Calculated properties

TaW8 (I4/mmm, tetragonal) was studied in optPBE-vdW (remark: doubtful), where its density of states within about 0.4 eV of the Fermi level equals 0.465 states/eV per atom.